{"compound": "molybdenum", "space_group": "Im-3m, #229", "system": "Mn_Mo + O_i defect complex, supercell of 108 sites, pair distance 3.24 Å, 2 shared host neighbours, O with 4 neighbouring Mo", "method": "PBEsol on rescaled r²SCAN geometries", "remark": "not checked against measurements; the functionals find different magnetic states", "binding energy E_b (positive values indicate an attractive interaction) [eV]": 0.137}
{"compound": "baddeleyite-type hafnium oxide", "system": "In incorporated on the Hf sublattice neighboring F incorporated on the O sublattice, charge state -1, total spin 1/2, O site with CN = 3 (avg. O–Hf 2.08 Å), point group ≈ C1", "method": "DD-PBE0 on HSE06 geometries", "remark": "this charge is never the stable one", "net spin magnetization summed over all F sites [electrons]": 0.06, "net spin magnetization summed over all Hf sites [electrons]": 0.14, "net spin magnetization summed over all In sites [electrons]": 0.41, "net spin magnetization summed over all O sites [electrons]": 0.39}
{"compound": "interstitial In near the a-HfO2/a-In3GaZn2O8 interface", "system": "2.3 Å into the amorphous In3GaZn2O8 from interface 1, bonded to 5 O at charge +3, bonded to 1 In + 4 O at charge +1, Fermi level at the VBM of amorphous In3GaZn2O8, against tetragonal In", "method": "r2SCAN", "remark": "one site in one model; includes a wider rearrangement of the stack; not checked against measurements", "formation energy of the defect with charge q = +3 [eV]": -3.45, "formation energy of the defect with charge q = +1 [eV]": -0.58}
{"compound": "amorphous In-Ga-Zn-O (In:Ga:Zn = 1:4:1)", "system": "In atom (bonded to 5 O; to 6 O without the defect; 3.43 Å from the defect) at interstitial H (charge -1; as H on metal; nearest metals Zn at 1.7 Å, In at 1.8 Å, Ga at 2.8 Å, Ga at 2.9 Å and Ga at 3.4 Å)", "method": "HSE06 on r²SCAN geometries", "remark": "such values missed their lab check, which had only other elements; a learned potential made the glass; usually not the lowest form at this charge", "¹¹⁵In quadrupole coupling C_Q (eQV_zz/h) [MHz]": -367}